Computed values

Calculations on Zn on Al's site next to Zn on Al's site in alpha-Al2O3 in R-3c (charge -1, spin 1/2, about C1 symmetry, nucleus: O with 3 Al at 1.82 to 1.95 Å and 1 Zn at 2.15 Å, 2.78 Å from the atom with the most spin) with PBEsol on HSE06 geometries (remark: HSE06, which gave the structure, may spread the hole too far) yield a ¹⁷O isotropic hyperfine coupling constant of -7.14 MHz, a uniaxial hyperfine constant b of the oxygen-17 nucleus (A∥ = a + 2b) of -12.4 MHz and a net spin within the atom's Voronoi cell of 0.076 electrons.